First-principles data

Mo(CO)(NO) adsorbed on Mo(110) | rev-vdW-DF2 | shortest bond from adsorbate Mo to surface Mo: 2.44 Å | shortest bond from adsorbate C to surface Mo: 2.04 Å | shortest bond from adsorbate N to surface Mo: 2.04 Å | shortest bond from adsorbate O to surface Mo: 2.09 Å | Mo-C bond length within the adsorbate: 2.43 Å | Mo-O bond length within the adsorbate: 2.05 Å
surface-bound MoO(HCl)(NH)Cl on (001)-oriented, Mo/N-terminated beta-phase Mo2N | rev-vdW-DF2 (remark: some starts fell apart, so it may be short-lived) | shortest bond from adsorbate Mo to surface Mo: 2.73 Å | shortest bond from adsorbate Cl to surface Mo: 2.57 Å | shortest bond from adsorbate N to surface Mo: 2.02 Å | shortest bond from adsorbate O to surface Mo: 2.02 Å | longest Mo-Cl bond length within the adsorbate: 2.84 Å | Cl-H bond length within the adsorbate: 1.36 Å